Computed values

2H-WSe2 / PBE+D3(BJ) / density: 9.532 g/cm3 / average nearest-neighbor distance ⟨d_NN⟩: 2.534 angstrom / a: 3.279 angstrom / c: 12.79 angstrom / Se–neighbour distance averaged over the 3 closest atoms: 2.534 angstrom; vs measured: density 9.2 g/cm³ (hexagonal, 298 K), a = 3.28 Å
MnCoPtNi [P4mm] / DFT-PBEsol / density: 12.37 g/cm3 / average nearest-neighbor distance ⟨d_NN⟩: 2.507 angstrom / a: 2.649 angstrom / c: 7.031 angstrom / Co–neighbour distance averaged over the 12 closest atoms: 2.571 angstrom
HfTiSe2TeS [P3m1], superlattice, 2/2 stacking / r2SCAN+D3(BJ) / density: 6.266 g/cm3 / average nearest-neighbor distance ⟨d_NN⟩: 2.598 angstrom / a: 3.662 angstrom / c: 24.82 angstrom / Te–neighbour distance averaged over the 3 closest atoms: 2.821 angstrom / S–neighbour distance averaged over the 3 closest atoms: 2.494 angstrom
Pb4GeCSn2 [P-4m2], 1 + 1 superlattice / DFT-PBEsol / density: 7.711 g/cm3 / average nearest-neighbor distance ⟨d_NN⟩: 2.650 angstrom / a: 4.322 angstrom / c: 13.27 angstrom / Ge–neighbour distance averaged over the 4 closest atoms: 2.721 angstrom / C–neighbour distance averaged over the 4 closest atoms: 2.440 angstrom
Ti4AlInN2 [P-6m2], 1 + 1 superlattice / DFT (r2SCAN) / density: 5.464 g/cm3 / average nearest-neighbor distance ⟨d_NN⟩: 2.290 angstrom / a: 3.028 angstrom / c: 13.83 angstrom / In–neighbour distance averaged over the 12 closest atoms: 3.000 angstrom / Al–neighbour distance averaged over the 12 closest atoms: 2.926 angstrom
ZrTiSe4 [P-3m1], superlattice, 1/1 stacking / PBE+D3(BJ) / density: 5.663 g/cm3 / average nearest-neighbor distance ⟨d_NN⟩: 2.615 angstrom / a: 3.612 angstrom / c: 11.81 angstrom / Ti–neighbour distance averaged over the 6 closest atoms: 2.569 angstrom / Zr–neighbour distance averaged over the 6 closest atoms: 2.661 angstrom
SnMgSi2N4 [Cm] / DFT (r2SCAN) / density: 4.423 g/cm3 / average nearest-neighbor distance ⟨d_NN⟩: 1.831 angstrom / a: 8.622 angstrom / unit cell dimension b: 5.414 angstrom / c: 4.911 angstrom / ∠(a, c) of the conventional cell: 123.3 °
NbWRe [Cmmm], superlattice, 1/1 stacking / DFT (r2SCAN) / density: 15.89 g/cm3 / average nearest-neighbor distance ⟨d_NN⟩: 2.719 angstrom / a: 4.517 angstrom / unit cell dimension b: 13.50 angstrom / c: 3.173 angstrom / W–neighbour distance averaged over the 8 closest atoms: 2.763 angstrom
IrNiCu2 [P3m1] / DFT-PBE / density: 12.38 g/cm3 / average nearest-neighbor distance ⟨d_NN⟩: 2.559 angstrom / a: 2.638 angstrom / c: 8.413 angstrom / Ir–neighbour distance averaged over the 12 closest atoms: 2.638 angstrom
rutile NbO2 [P42/mnm] / DFT-PBEsol / density: 5.941 g/cm3 / average nearest-neighbor distance ⟨d_NN⟩: 2.011 angstrom / a: 4.920 angstrom / c: 2.885 angstrom / Nb–neighbour distance averaged over the 6 closest atoms: 2.042 angstrom; vs measured: density 5.9 g/cm³ (rutile type), a = 4.84 Å (rutile)
Ca2SrMgSi2 [P21/c], superlattice, 2/2 stacking / DFT-PBE / density: 2.502 g/cm3 / average nearest-neighbor distance ⟨d_NN⟩: 2.884 angstrom / a: 9.981 angstrom / unit cell dimension b: 8.783 angstrom / c: 7.522 angstrom / ∠(a, c) of the conventional cell: 91.57 °
Hf2CN [P4/nmm], superlattice, 2/2 stacking / DFT-PBE / density: 13.11 g/cm3 / average nearest-neighbor distance ⟨d_NN⟩: 2.257 angstrom / a: 3.243 angstrom / c: 9.225 angstrom / N–neighbour distance averaged over the 6 closest atoms: 2.312 angstrom / C–neighbour distance averaged over the 6 closest atoms: 2.285 angstrom